cubic TaC(100)/cubic CuBr(110) interface; r2SCAN+rVV10 (remark: this method failed a lab check: work of separation); work of separation per unit area 0.917 J/m²
fluorite-type PtIn2(111)/hexagonal Cd(0001) interface; r2SCAN+rVV10; work of separation per unit area 1.23 J/m²; shortest film–substrate distance 2.88 Å; interfacial contact potential 0.407 eV
Fm-3m SrO(100) on Cmc21 Bi2SiO5(110); r2SCAN+rVV10; work of separation per unit area 0.914 J/m²; shortest film–substrate distance 2.11 Å; interface dipole (ID) -0.508 eV
α-Pt2Si(101)/monoclinic AlNbO4(001) interface, coincidence cell 2; r2SCAN+rVV10 (remark: this method failed a lab check: work of separation); work of separation per unit area 0.612 J/m²
cubic NiAl(111)/tetragonal Ba2ZnN2(110) interface, coincidence cell 4; r2SCAN+rVV10 (remark: this method failed a lab check: work of separation); work of separation per unit area 1.92 J/m²
P63/mmc Mg(0001) on P-6m2 TaN(10-10), fit 3; r2SCAN+rVV10; work of separation per unit area 1.69 J/m²; shortest film–substrate distance 2.06 Å; interfacial contact potential -1.61 eV
hexagonal Na3Sb(0001)/hexagonal WSe2(0001) interface; r2SCAN+rVV10; work of separation per unit area 0.358 J/m²; shortest film–substrate distance 3.02 Å; interface dipole (ID) -1.34 eV
Fm-3m SrCl2(111) on Fm-3m Mg2Si(110), fit 2; r2SCAN+rVV10; work of separation per unit area 0.750 J/m²; shortest film–substrate distance 2.45 Å; interface dipole (ID) -0.557 eV
monoclinic ZrTe3(001)/fcc Cu(100) interface; r2SCAN+rVV10; work of separation per unit area 1.29 J/m²; shortest film–substrate distance 2.56 Å; interfacial contact potential 0.310 eV
Cd(0001) on SiO2(110) (rutile type); r2SCAN+rVV10 (remark: this method failed a lab check: a work of adhesion's change between two substrates); interface separation energy 0.480 J/m²; adhesion energy W_ad (capped at twice the metal's surface energy) 0.480 J/m²; equilibrium contact angle 87.4 degrees
fcc Cu(110)/monoclinic ScNbO4(110) interface, coincidence cell 3; r2SCAN+rVV10 (remark: this method failed a lab check: work of separation); work of separation per unit area 1.20 J/m²
Fm-3m Ag(100) on I-42d AgGaS2(101); r2SCAN+rVV10 (remark: this method failed a lab check: work of separation); work of separation per unit area 1.23 J/m²